Calculated properties

Within revPBE+D3(BJ), a 2D form of In4Te3S (remark: doubtful) is found to have an electron affinity of 3.8 eV.

Within DFT (PBEsol), a tetragonal HfCoNiSi2(100) slab (I-4m2) (slab thickness = 5.5 Å) is found to have a specific surface energy of 2.6 J m⁻².

Within PBE+D3(BJ), a 2D form of rhombohedral BiSbSe2Te (R3m) (2 layers thick) is found to have a cleavage energy Ecl of 0.4 J m⁻².

The (100) surface of RuPb2 (P42/mnm) (10.1 Å film) was studied in DFT (PBEsol), where its workfunction equals 4.0 eV.

a tetragonal TiRuNiAl(110) slab (P4mm) (slab thickness = 4.3 Å) was studied in DFT (r2SCAN), where its mean density of states in a window of roughly ±0.2 eV centred on EF equals 0.705 states/eV per atom.

an AuCu3-type LaPd3(111) slab (slab thickness = 9.6 Å) was studied in rev-vdW-DF2, where its workfunction equals 3.8 eV.

Within DFT (PBE), Ga replacing Sn in orthorhombic SnSi3Ge4 (Amm2) (doped at 1 in 4, biaxially strained by -2% in the (001) plane) is found to have a theoretical gap between the highest occupied and lowest unoccupied levels of 0.000 eV.

Within PBE+D3(BJ), monoclinic InAlSeTe (Pm) (remark: doubtful) is found to have an εs of 11.